Computed values

Formula	Space group	Method	Remark	Excess enthalpy over a mechanical mixture of R3m SnSi3 and R3m SnGe3 [meV per atom]
ordered Sn0.25Si0.25Ge0.5	Cm	r²SCAN	doubtful: it includes the strain energy of another functional's geometry	2.180